Calculated properties

DFT-PBE gives Se substituting for P (next to 3 Al and 1 In) in In2AlP2As (P3m1) (1 in 8) an a of 4.195 Å, a unit-cell edge length c of 10.25 Å, a mean dopant-site bond length (CN = 4) of 2.707 Å and a relative change in mean atomic volume of 2.484 %.
DFT-PBEsol predicts that In substituting for Cd in KCdSb (P4/nmm) (1 in 8) has an a of 4.838 Å, a unit-cell edge length c of 8.105 Å, a mean dopant-site bond length (CN = 4) of 2.960 Å and a relative change in mean atomic volume of 1.532 %.
rev-vdW-DF2 gives MnBi2S4 (R-3m) an a of 3.918 Å, a unit-cell edge length c of 36.94 Å, a density ρ of 6.097 g cm⁻³, a mean nearest-neighbour distance of 2.675 Å and an average layer-to-layer distance of 12.31 Å.
DFT-PBE gives ZrWGa6 (C2/m) an a of 9.643 Å, a b of 3.866 Å, a unit-cell edge length c of 7.682 Å and an interaxial angle β in the conventional cell of 113.3 deg.
DFT-PBE predicts that Al(Zn) in Be4PdZn (F-43m) (1/4 substitution) has an a of 6.191 Å, a mean dopant-site bond length (CN = 16) of 2.591 Å and a relative change in mean atomic volume of 0.224 %.
In experiments on ZrC (Fm-3m), a = 4.685 Å and the density is 6.7 g/cm³ (fcc). DFT-r2SCAN gives rock-salt ZrC (Fm-3m) an a of 4.711 Å, a density ρ of 6.557 g cm⁻³, a mean nearest-neighbour distance of 2.356 Å and an avg. distance from Zr to its 6 NNs of 2.356 Å.
DFT-PBE predicts that a (001)-cut slab of MnB (approximately 8 Å thick) has an a of 2.981 Å, a b of 5.442 Å, a mean nearest-neighbour distance of 1.935 Å and a separation of the outermost nuclei along the surface normal of 7.014 Å.
DFT-PBE gives InGa3Al2N6 (Cm) an a of 11.97 Å, a b of 3.239 Å, a unit-cell edge length c of 7.714 Å and an interaxial angle β in the conventional cell of 105.1 deg.